DFT results

r²SCAN run on interstitial H in amorphous InGaZnO4 of low density (4.75 g/cm³), 168-atom sample no. 7 (remark: a learned potential made the glass; not checked against measurements; the RPA puts such levels lower in energy) finished: conduction band minimum minus the (+1/-1) transition level from the lowest formation energy over sites in each charge state (only the hydride included for -1) = -0.80 eV, EC − ε(+1/-1) with each charge state at its lowest-energy site = -0.20 eV
DD-PBE0 run on F on O's site in amorphous In-Ga-Zn oxide (In:Ga:Zn = 4:1:1), at an O site originally bonded to Ga at 1.98 Å, Zn at 2.05 Å, In at 2.11 Å, In at 2.21 Å (remark: a learned potential made the glass; not checked against measurements; one site in one model; may include the glass's own relaxation) finished: (1+/1-) CTL below the CBM = -0.47 eV
HSE06 (relaxed in HSE06) run on H at an interstitial site in amorphous In-Ga-Zn oxide (In:Ga:Zn = 3:1:2 at. ratio), 168-atom sample no. 5 (remark: a learned potential made the glass; not checked against measurements; the RPA puts such levels lower in energy) finished: conduction band minimum minus the (+1/-1) transition level from the lowest formation energy over sites in each charge state (only the hydride included for -1) = -1.02 eV, EC − ε(+1/-1) with each charge state at its lowest-energy site = -0.78 eV
DD-PBE0 run on N occupying the oxygen site in amorphous 1:2:1 In-Ga-Zn oxide, at an O site originally bonded to Ga at 1.95 Å, Ga at 1.98 Å, Zn at 2.03 Å, In at 2.16 Å (remark: a learned potential made the glass; not checked against measurements, and a related check on crystals missed; a single hole may be bound too weakly; one site in one model) finished: donor ionization energy (1+/0) = 0.93 eV, (0/1-) CTL below the CBM = 1.97 eV, (1+/0) CTL above the VBM = 2.95 eV, acceptor ionization energy (0/1-) = 1.91 eV